Simulation summary

1. Pt7I8Br6 [#64]: r²SCAN volume 34 Å³ per atom
2. CuAu2O4 [#14]: r2SCAN+U volume 12 Å³ per atom
3. ZnBeSe2 [#122]: HSE volume 20 Å³ per atom
4. TiSBr [#59]: r2SCAN+rVV10 volume 22 Å³ per atom